{"compound": "monoclinic RbK3Te2Br8I4", "space_group": "Pm", "method": "HSE06", "ΔH_f [eV atom⁻¹]": -1.06}
{"compound": "orthorhombic W2TiHf2N5", "space_group": "Imm2", "method": "PBEsol", "ΔH_f [eV atom⁻¹]": -1.22}
{"compound": "rhombohedral Hf2Se3", "space_group": "R-3", "method": "LDA", "remark": "doubtful: it includes the strain energy of another functional's geometry", "ΔH_f [eV atom⁻¹]": -1.31}
{"compound": "hexagonal TiCrP", "space_group": "P-62m", "method": "HSE06", "ΔH_f [eV atom⁻¹]": -0.76}
{"compound": "monoclinic Mg3CdZn2Te6", "space_group": "Cm", "method": "HSE06", "ΔH_f [eV atom⁻¹]": -0.81}
{"compound": "orthorhombic In3Ga2PSb4", "space_group": "Imm2", "method": "PBEsol", "ΔH_f [eV atom⁻¹]": -0.08}
{"compound": "orthorhombic FeNiGa6", "space_group": "Pmn2_1", "method": "HSE06", "remark": "doubtful: it includes the strain energy of another functional's geometry", "ΔH_f [eV atom⁻¹]": -0.10}
{"compound": "orthorhombic Zr4C3O", "space_group": "Cmmm", "method": "LDA", "remark": "doubtful: it includes the strain energy of another functional's geometry", "ΔH_f [eV atom⁻¹]": -1.52}
{"compound": "monoclinic Ir3S2Te4", "space_group": "C2/m", "method": "PBEsol", "ΔH_f [eV atom⁻¹]": -0.33}
{"compound": "monoclinic AgInSn3", "space_group": "C2/m", "method": "r2SCAN+SOC", "remark": "doubtful: it includes the strain energy of another functional's geometry", "ΔH_f [eV atom⁻¹]": 0.15}
{"compound": "trigonal Ni2CuIn2", "space_group": "P3m1", "method": "BLYP", "remark": "doubtful: it includes the strain energy of another functional's geometry", "ΔH_f [eV atom⁻¹]": 0.01}
{"compound": "orthorhombic CuAgIn2Sn2Se8", "space_group": "Imm2", "method": "r2SCAN", "ΔH_f [eV atom⁻¹]": -0.48}
{"compound": "Hf4TaMo3Ge4", "space_group": "Pm", "method": "BEEF-vdW", "ΔH_f [eV atom⁻¹]": -0.54}
{"compound": "Li3NbO4", "space_group": "Pmn21", "method": "SevenNet-l3i5 (machine-learned potential)", "ΔH_f [eV atom⁻¹]": -2.37}
{"compound": "tetragonal Y3ScAl4", "space_group": "P4/mmm", "method": "PET-OMat-S (machine-learned potential)", "ΔH_f [eV atom⁻¹]": -0.43}
{"compound": "monoclinic manganese gallate", "space_group": "C2/m", "method": "BEEF-vdW", "remark": "not the ground state; doubtful: it includes the strain energy of another functional's geometry", "ΔH_f [eV atom⁻¹]": -1.68}
{"compound": "orthorhombic Sc3Ni4Ge2Si2", "space_group": "Immm", "method": "PBEsol", "ΔH_f [eV atom⁻¹]": -0.90}
{"compound": "Sc8Co3Au3Cu2", "space_group": "I4/mmm", "method": "r2SCAN", "remark": "doubtful: it includes the strain energy of another functional's geometry", "ΔH_f [eV atom⁻¹]": -0.43}
{"compound": "orthorhombic V3WRu2", "space_group": "Cmmm", "method": "HSE06", "remark": "doubtful: it includes the strain energy of another functional's geometry", "ΔH_f [eV atom⁻¹]": -0.35}
{"compound": "monoclinic TiV3ZnAlC2", "space_group": "Cm", "method": "HSE06", "remark": "doubtful: it includes the strain energy of another functional's geometry", "ΔH_f [eV atom⁻¹]": -0.61}
{"compound": "scheelite yttrium niobate", "method": "PBEsol", "ΔH_f [eV atom⁻¹]": -3.30}
{"compound": "hexagonal Sc3RhAl3Si2", "space_group": "P-62m", "method": "r2SCAN", "ΔH_f [eV atom⁻¹]": -0.91}
{"compound": "rhombohedral YHBrI", "space_group": "R3m", "method": "r2SCAN+D3(BJ)", "ΔH_f [eV atom⁻¹]": -1.75}
{"compound": "InGa3Al2P6", "space_group": "C2", "method": "r2SCAN", "ΔH_f [eV atom⁻¹]": -0.56}
{"compound": "monoclinic In5Ga3P4As4", "space_group": "Cm", "method": "r2SCAN", "ΔH_f [eV atom⁻¹]": -0.38}
{"compound": "tetragonal Ba2Pd4AuSn3", "space_group": "P-4m2", "method": "optPBE-vdW", "remark": "doubtful: it includes the strain energy of another functional's geometry", "ΔH_f [eV atom⁻¹]": -0.68}
{"compound": "cubic PuZn2", "space_group": "Fd-3m", "method": "r2SCAN", "ΔH_f [eV atom⁻¹]": -0.30}
{"compound": "hexagonal lutetium oxyselenide", "space_group": "P6_3/mmc", "method": "r2SCAN+D3(BJ)", "ΔH_f [eV atom⁻¹]": -3.41}
{"compound": "Mg4NiPtS8", "space_group": "C2/m", "method": "r2SCAN", "ΔH_f [eV atom⁻¹]": -0.97}
{"compound": "tetragonal Sc4AlInSi4", "space_group": "P4/m", "method": "LDA", "ΔH_f [eV atom⁻¹]": -0.76}
{"compound": "monoclinic Ti2ZrMoSeS7", "space_group": "Cm", "method": "r2SCAN", "remark": "doubtful: it includes the strain energy of another functional's geometry", "ΔH_f [eV atom⁻¹]": -1.33}
{"compound": "monoclinic Ti6CoRu7Al2", "space_group": "C2", "method": "HSE06", "ΔH_f [eV atom⁻¹]": -0.97}